First-principles data

At the harmonic transition-state theory on r2SCAN+rVV10//rev-vdW-DF2 level, the reaction Mo((CH3)3CN)2(N(CH3)2)2* → Mo(CH3C(CH2)(CH3)N)((CH3)3CN)(N(CH3)2)2* + H* on Mo(110) precovered with 14.3 Zn per nm² (1.75 nm² cell) (remark: the same calculation in rev-vdW-DF2 missed its lab check on clean surfaces' barriers; may be too fast, as any rise to the separated fragments isn't counted) shows a log10 of the forward rate coefficient in s⁻¹ at 200 °C of -3.9, a log10 of the forward rate coefficient in s⁻¹ at 300 °C of -1.0, a log10 of the forward rate coefficient in s⁻¹ at 400 °C of 1.0 and a log10 of the probability of reaction per surface impingement from the gas at 300 °C of -8.8.